{"compound": "Nb4Fe2NiPtSn4", "space_group": "I-4, No. 82", "method": "MACE-MPA-0 (machine-learned potential)", "bulk modulus [GPa]": 176}
{"compound": "ordered Ga0.25Al0.75As0.5P0.5", "space_group": "Pm, No. 6", "system": "under uniaxial strain of -3% in the [010] direction", "method": "DFT (r2SCAN)", "cell length a [Å]": 5.635, "lattice parameter b [Å]": 3.823, "c-axis length [Å]": 7.887, "density [g/cm^3]": 3.543, "mean nearest-neighbour distance [Å]": 2.377, "shortest bond length from Al to its first coordination sphere [Å]": 2.361}
{"compound": "CaIr2In2", "space_group": "I4/mmm, No. 139", "system": "initial symmetry I4/mmm", "method": "DFT (PBEsol)", "electronic density of states near the Fermi level (within about 0.2 eV) [states/eV per atom]": 0.445, "energy difference ΔE with respect to the Fmmm phase [meV per atom]": 1.59}
{"compound": "Cs3RhF6", "space_group": "C2/m", "method": "hybrid DFT (HSE06)", "computed energy band gap [eV]": 4.71}
{"compound": "Zr4MoN4", "space_group": "I4/m, No. 87", "system": "+0.75% equibiaxial strain in (001)", "method": "MS-PBEl", "V/N [Å³/atom]": 12.9}
{"compound": "Cr3Si-type Mo3Al", "method": "DFT (PBEsol)", "V/N [Å³/atom]": 14.9}
{"compound": "Sc2HfNiCu2Al3", "space_group": "Amm2, No. 38", "system": "+2.4% equibiaxial strain in (001)", "method": "DFT (PBEsol)", "computed energy band gap [eV]": 0.00}
{"compound": "BaCa2Zn2MgCd", "space_group": "R3m, No. 160", "method": "DFT (r2SCAN)", "ΔH_f [eV per atom]": -0.15}
{"compound": "Ag4PbBi", "space_group": "F-43m", "method": "DFT (PBEsol)", "lowest optical phonon frequency at Γ (imaginary shown as negative) [cm⁻¹]": 32.58}
{"compound": "ordered ZnSe0.125S0.375Te0.5", "space_group": "C2, No. 5", "method": "DFT (PBEsol)", "V/N [Å³/atom]": 23.7}
{"compound": "TiTaO4", "space_group": "I-4m2, No. 119", "method": "CHGNet 0.3.0 (machine-learned potential)", "V/N [Å³/atom]": 12.5}
{"compound": "Ca3ScAu4", "space_group": "P4/mmm, No. 123", "system": "-4.5% equibiaxial strain in (001)", "method": "hybrid DFT (HSE06)", "computed energy band gap [eV]": 0.00}
{"compound": "ordered Sn2ZnS1.5Se1.5", "space_group": "C2/m, No. 12", "system": "at 3 gigapascals", "method": "DFT (r2SCAN)", "cell length a [Å]": 20.65, "lattice parameter b [Å]": 3.929, "c-axis length [Å]": 6.912, "density [g/cm^3]": 5.888, "mean nearest-neighbour distance [Å]": 2.726, "shortest bond length from S to its first coordination sphere [Å]": 2.528}
{"compound": "Sc4Rh3Cu", "space_group": "P4/mmm", "method": "vdW-DF3-opt1", "V/N [Å³/atom]": 16.3}
{"compound": "C13H12N2O2", "space_group": "P-1, No. 2", "system": "at 3 gigapascals", "method": "PET-OMat-S+D3(BJ) (machine-learned potential)", "lowest optical phonon frequency at Γ (imaginary shown as negative) [cm⁻¹]": 56.31}
{"compound": "alpha-ThSi2-type LaSi2", "method": "DFT (PBEsol)", "ΔH_f [eV per atom]": -0.73, "measured": "formation enthalpy -0.633 eV/atom (298 K)"}
{"compound": "C5H4N2O3S2", "space_group": "P-1, No. 2", "method": "r2SCAN+D3(BJ)", "computed energy band gap [eV]": 2.33}
{"compound": "Hf2TiPd2Ni2Sb4", "space_group": "Pm", "method": "DFT (r2SCAN)", "cell length a [Å]": 6.762, "lattice parameter b [Å]": 4.086, "c-axis length [Å]": 7.613, "density [g/cm^3]": 9.649, "mean nearest-neighbour distance [Å]": 2.604, "β (conventional cell) [degrees]": 90.11}
{"compound": "UFe4Si4", "space_group": "I4/m, No. 87", "system": "+2.4% equibiaxial strain in (001)", "method": "PBEsol+SOC", "remark": "not the ground state", "total magnetic moment per atom [μB/atom]": 0.21}
{"compound": "BaAgGa3", "space_group": "I4mm, No. 107", "system": "sheared by +3.38% between the [001] and [100] axes", "method": "TM", "electronic density of states near the Fermi level (within about 0.2 eV) [states/eV per atom]": 0.422, "energy relative to the unstrained structure [meV per atom]": 3.698, "stress in shear [GPa]": 1.426}
{"compound": "Ba3SrMn2O6", "space_group": "C2", "method": "DFT (PBEsol)", "ΔH_f [eV per atom]": -2.36}
{"compound": "SnTe2", "space_group": "P63mc, No. 186", "system": "under uniaxial strain of -1.5% in the [0001] direction", "method": "rev-vdW-DF2", "electronic density of states near the Fermi level (within about 0.2 eV) [states/eV per atom]": 0.585, "energy relative to the unstrained structure [meV per atom]": 0.910, "uniaxial tensile stress (negative in compression) [GPa]": -0.651}
{"compound": "CsSrBiBr6", "space_group": "P-31c, No. 163", "method": "DFT (r2SCAN)", "direction-averaged hole mass m_h (harmonic mean) [m0]": 7.355}
{"compound": "Cd2Hg3Te5", "space_group": "I-4m2", "method": "DFT (PBEsol)", "elastic constant C44 [GPa]": 19.81, "isotropic Poisson ratio (VRH)": 0.350, "longitudinal acoustic velocity (polycrystalline average) [km/s]": 2.919, "polycrystalline shear wave velocity [km/s]": 1.402, "Debye temperature from elastic constants [K]": 144.2}
{"compound": "Ag2Cu3PdSn2", "space_group": "Pm, No. 6", "method": "PET-OMat-S (machine-learned potential)", "Voigt–Reuss–Hill shear modulus [GPa]": 26.98, "modulus of elasticity (Hill average) [GPa]": 73.96, "isotropic Poisson ratio (VRH)": 0.370, "longitudinal acoustic velocity (polycrystalline average) [km/s]": 3.729, "polycrystalline shear wave velocity [km/s]": 1.692, "Debye temperature from elastic constants [K]": 223.0}
{"compound": "Sc5FeAg4", "space_group": "P4/mmm", "method": "optB86b-vdW", "electronic density of states near the Fermi level (within about 0.2 eV) [states/eV per atom]": 0.883}
{"compound": "ordered CuGeS0.5Se1.5", "space_group": "Cmmm, No. 65", "method": "vdW-DF-cx", "electronic density of states near the Fermi level (within about 0.2 eV) [states/eV per atom]": 0.503}
{"compound": "GdLa3O", "space_group": "P4/mmm, No. 123", "method": "PBEsol+U", "total magnetic moment per atom [μB/atom]": 0.00}
{"compound": "Re2IrNi3Ga2", "space_group": "P-4m2, No. 115", "method": "DFT (LDA)", "elastic constant C33 [GPa]": 353.5, "elastic constant C44 [GPa]": 103.1, "isotropic Poisson ratio (VRH)": 0.384}
{"compound": "Fr2TeCl6", "space_group": "Fm-3m", "system": "+2.4% biaxial strain in the (110) plane", "method": "hybrid DFT (HSE06)", "V/N [Å³/atom]": 36.9}
{"compound": "WCu8", "space_group": "I4/mmm", "method": "EAM (force field)", "remark": "doubtful: it relaxed to a cell whose proportions differ from the given one's by over 8%", "lowest optical phonon frequency at Γ (imaginary shown as negative) [cm⁻¹]": -31.39}
{"compound": "Pr2Ti2O5S2", "space_group": "I4/mmm, No. 139", "method": "DFT (r2SCAN)", "remark": "doubtful: it includes the strain energy of another functional's geometry", "ΔH_f [eV per atom]": -3.25}